Computed values

Task: estimate the DFT (r2SCAN) result for interstitial H in amorphous InGaZnO4 of low density (5.24 g/cm³) (charge -1, with H bonded to Zn at 1.56 Å, and 2.84 Å from the nearest O) (remark: a learned potential made the glass; this method's wavenumbers just missed their lab check).
Answer: ω_max of H (harmonic) 1738 cm^-1 and Bader charge of H -0.38 e

Q: What does DFT (r2SCAN) give for interstitial hydrogen in amorphous indium zinc oxide (In:Zn = 2:1) (charge -1, with H bonded to In at 1.87 Å, In at 1.92 Å, and 2.59 Å from the nearest O) (remark: a learned potential made the glass; this method's wavenumbers just missed their lab check)?
A: The ω_max of H (harmonic) is 1399 cm^-1 and the Bader charge of H is -0.45 e.

Q: What does DFT (r2SCAN) give for an O vacancy holding one H in amorphous In-Ga oxide (In:Ga = 1:2) (charge -1, with H bonded to Ga at 1.52 Å, and 2.22 Å from the nearest O) (remark: a learned potential made the glass; this method's wavenumbers just missed their lab check)?
A: The ω_max of H (harmonic) is 2141 cm^-1 and the Bader charge of H is -0.39 e.

Q: What does DFT (r2SCAN) give for an O vacancy holding one H in amorphous In-Si oxide (In:Si = 5:1) (charge -1, with H bonded to In at 1.78 Å, In at 2.05 Å, and 2.47 Å from the nearest O) (remark: a learned potential made the glass; this method's wavenumbers just missed their lab check)?
A: The ω_max of H (harmonic) is 1663 cm^-1 and the Bader charge of H is -0.43 e.